formula  symmetry  functional  mean hole mass in r2SCAN [mₑ]  density-of-states mass of the electrons [mₑ]  electron mass in the lightest direction [mₑ]  electron mass in the heaviest direction [mₑ]  electrons' distance to the next band at their edge [eV]  density-of-states mass of the holes [mₑ]  observed
AlSn₂TaO₆  P3̄1c  a calculation of effective masses (r2SCAN on HSE06's structure, without spin-orbit coupling)  0.65  2.82  1.17  1.18  0.24  0.67  -
KGe₂N₃  Cmc2₁  a calculation of effective masses (r2SCAN on HSE06's structure, without spin-orbit coupling)  1.55  0.26  0.25  0.29  1.89  2.69  -
Be₄P₂Te  I4̄m2  a calculation of effective masses (r2SCAN on HSE06's structure, without spin-orbit coupling)  0.28  0.39  0.23  1.28  0.40  0.80  -
NaTlO2  R-3m  a calculation of effective masses (r2SCAN on HSE06's structure, without spin-orbit coupling)  2.70  0.26  0.26  0.30  4.79  5.40  -
BiGaTeO₆  P3̄1c  a calculation of effective masses (r2SCAN on HSE06's structure, without spin-orbit coupling)  0.66  0.48  0.43  0.64  1.40  1.03  -
ordered Mg₀.₅Cd₀.₅TiO₃  R3  a calculation of effective masses (r2SCAN on HSE06's structure, without spin-orbit coupling)  1.93  12.07  3.00  6.22  0.32  2.82  -
zinc-blende GaN  F-43m  a calculation of effective masses (r2SCAN on HSE06's structure, without spin-orbit coupling)  0.92  0.18  0.18  0.18  5.00  2.92  electron mass 0.15 m_e (zincblende); GaN (phase not stated): hole mass 0.6 m_e (4 K)
CdAs₂O₆  P3̄1m  a calculation of effective masses (r2SCAN on HSE06's structure, without spin-orbit coupling)  2.21  0.29  0.28  0.33  3.12  8.61  -
Rb₂AgBiCl₆  Fm3̄m  a calculation of effective masses (r2SCAN on HSE06+D3's structure, without spin-orbit coupling)  0.45  0.97  0.39  0.39  2.08  1.14  -
Ba2PoO4  I4/mmm  a calculation of effective masses (r2SCAN on HSE06's structure, without spin-orbit coupling)  0.13  0.32  0.11  0.55  0.70  0.66  -
Ga2AlN3  Pmn21  a calculation of effective masses (r2SCAN on HSE06's structure, without spin-orbit coupling)  0.75  0.23  0.23  0.24  0.87  1.46  -
HgAs₂O₆  P3̄1m  a calculation of effective masses (r2SCAN on HSE06's structure, without spin-orbit coupling)  1.05  0.23  0.24  0.24  4.21  7.03  -